First-principles data

At the Stillinger-Weber (force field) level, Cd2Zn2S3Se (space group Cmm2, orthorhombic) shows a shear modulus (Hill average) of 35.27 GPa, a Young's modulus (Hill average) of 90.39 GPa, a Poisson's ratio (Hill average) of 0.281, a longitudinal speed of sound in a polycrystal of 4.922 km/s, a transverse speed of sound in a polycrystal of 2.714 km/s and an elastic Debye temperature of 316.6 K. According to HSE06, In2Al2PSb3 (space group P-4m2, tetragonal) (remark: without LO-TO splitting) has a highest zone-center phonon frequency of 341 cm⁻¹. At the SevenNet-l3i5 (machine-learned potential) level, Sr2AsCl (space group R-3m, rhombohedral) shows an elastic constant C44 of 13.91 GPa, a Poisson's ratio (Hill average) of 0.313, a longitudinal speed of sound in a polycrystal of 3.633 km/s, a transverse speed of sound in a polycrystal of 1.895 km/s and an elastic Debye temperature of 199.1 K. At the r2SCAN level, PdSn (space group P2_13, cubic) shows an electron-phonon coupling constant λ of 0.259 and an electrons' mean free path at 300 K of 7.501 nm. According to PET-OMAD-S (machine-learned potential), Sc6BiSbPS3 (space group C2, monoclinic) has a shear modulus (Hill average) of 48.31 GPa, a Young's modulus (Hill average) of 122.0 GPa, a highest zone-centre vibration of the computed cell of 323.5 cm⁻¹, an energy of mixing from Sc6Bi2PS3 and Sc6Sb2PS3 in the C2/m structure of 0.579 meV/atom, a Poisson's ratio (Hill average) of 0.263 and a longitudinal speed of sound in a polycrystal of 5.448 km/s. At the PBEsol level, LaYMo2N6 (space group Pm, monoclinic) (+2.4% [001] uniaxial strain) shows an energy relative to the unstrained cell of 2.940 meV/atom and a uniaxial stress, positive in tension of 2.487 GPa. According to RS-DDH, ordered MgS0.5Se0.5 (space group R-3m, rhombohedral) has a theoretical band gap of 3.1 eV. At the r2SCAN level, Hg2MgZn3S6 (space group Cm, monoclinic) (strained +4.5% in shear between [001] and [010]) shows a theoretical smallest direct gap of 1.190 eV. At the mBEEF level, Ga2BiSb (space group P-4m2, tetragonal) (remark: doubtful: the cell isn't fully relaxed) shows a volume of 30 Å³ per atom. According to revTPSS, Cd2MgSeTe2 (space group P3m1) has a volume of 33 Å³ per atom. According to PBEsol, TlInBi2S4 (space group R-3m, rhombohedral) ((1+1) SL) has a bulk modulus of 46 GPa. According to HSE06, Cd3SbCl3 (space group Pm, monoclinic) has a theoretical band gap of 1.3 eV. At the HSE06 level, Mg5CdPt4Au2 (space group I4/mmm, tetragonal) (at 15 gigapascals) shows a volume of 15 Å³ per atom. According to HSE06, CdV2O6 (space group Amm2, orthorhombic) (at the lattice parameters of ZnV2O6) has a theoretical smallest direct gap of 3.434 eV. According to TM, Sr2Rh (space group Fm-3m, cubic) has a formation energy of 0.1 eV per atom. According to PET-MAD-S 1.6 (machine-learned potential), SrZn2Bi2 (space group P-3m1, trigonal) has a formation energy of -0.4 eV per atom.